Simulation summary

Formula  Functional  Remark  Volumetric mass density [g cm⁻³]  Young's modulus of elasticity [GPa]  Average number of nearest neighbors per cation  avg. bond length [angstrom]  Formation energy [eV atom⁻¹]
non-crystalline Nb$_{0.41}$La$_{0.26}$Al$_{0.2}$Bi$_{0.13}$O$_{1.91}$  r²SCAN+rVV10  a learned potential made the glass  5.471  82.7  5.86  2.170  -3.02